DFT results

We ran r²SCAN on rhombohedral K2VTe3O12 (space group R-3m) and found that its K 3p PDOS per atom integrated over occupied states is 6.0, its barycentre of the filled part of the K 3p band referenced to the valence band edge E_v is -13.19 eV, its V 3d PDOS per atom integrated over occupied states is 2.9, its barycentre of the filled part of the V 3d band referenced to the valence band edge E_v is -3.79 eV, its Te 5s PDOS per atom integrated over occupied states is 0.7 and its barycentre of the filled part of the Te 5s band referenced to the valence band edge E_v is -11.43 eV. When La2PdPtSb2 (space group P3m1) is calculated with r2SCAN+rVV10, the Pt 5d PDOS per atom integrated over occupied states is 9.1, the centre of gravity of the occupied Pt 5d states with respect to the Fermi energy is -3.66 eV, the Sb 5s PDOS per atom integrated over occupied states is 1.5, the centre of gravity of the occupied Sb 5s states with respect to the Fermi energy is -10.19 eV, the Sb 5p PDOS per atom integrated over occupied states is 3.6 and the centre of gravity of the occupied Sb 5p states with respect to the Fermi energy is -3.27 eV.